Calculated properties

Formula & System & Functional & Remark & Shortest bond length Cu-Cu [Å] & Longest bond length Cu-Cu [Å] & Bond length Cu-I (to the adsorbate) [Å] \\
\hline
pristine copper (111) substrate & surface Cu atom (bonded to 9 Cu, and to I of the adsorbate; level with the adsorbate-free surface's top heavy atom; one of 9 alike) beside reacted SbI3 (split into Sb (on Cu) and 3 × I (on Cu)), θ = 1.14 nm⁻² & r2SCAN+rVV10 & other products may be lower & 2.47 & 2.54 & 2.66 \\